Simulation summary

formula & system & functional & remark & result \\
\hline
am-Al2O3 with a surface OH concentration of 7.2 per nm² & F atom (in F5W; bonded to W; accepting 2 H bonds from O; one of 4 alike) of the adsorbed product of the step O-H* + WF6 → O-WF5* + HF, 0.90 nm⁻² coverage & r2SCAN on r2SCAN+rVV10 geometries & one small patch, and a learned potential made the glass; the surface is metastable, as it has a lower form; the product may have lower forms & ground-state QTAIM charge of F -0.67 e; QTAIM charge of F in the presence of the core hole, including the hole's charge 0.02 e; adsorbate Bader electron gain in the core-hole state (overstates charge transfer) 0.15; full span of initial-state F 1s XPS shifts within the set of like atoms (highest − lowest) 0.36 eV \\
hydroxylated bixbyite In2O3(111) surface with 3.4 bridging OH groups per nm² & F atom (in F5Mo; bonded to Mo; accepting an H bond from O; one of 4 alike) of reacted MoF6 (split into F5MoO (with O from the slab, on In) and F (on In)), 0.56 nm⁻² coverage & r2SCAN on r2SCAN+rVV10 geometries & other products may be lower & ground-state QTAIM charge of F -0.60 e; full span of initial-state F 1s XPS shifts within the set of like atoms (highest − lowest) 0.12 eV \\
HfO2 (amorphous, 6.7 surface F per nm²) & F atom (bonded to Hf of the surface) of reacted F2 (split into 2 × F (on Hf)), 0.84 nm⁻² coverage & r2SCAN on r2SCAN+rVV10 geometries & one small patch, and a learned potential made the glass; the surface is metastable, as it has a lower form; other products may be lower & ground-state QTAIM charge of F -0.70 e; QTAIM charge of F in the presence of the core hole, including the hole's charge 0.04 e; adsorbate Bader electron gain in the core-hole state (overstates charge transfer) 0.27 \\
additional F atom in a-Hf41Si11N48 & in one cell, at the most stable site, with nearby atoms Hf 2.10, Hf 2.15, N 2.67 Å away & DFT (r2SCAN) & a learned potential made the glass & F Bader charge -0.81 e; approximate partial molar volume of fluorine (per atom) 0.5 Å^3; largest shift in a host atom's position (one hafnium atom) 0.46 Å \\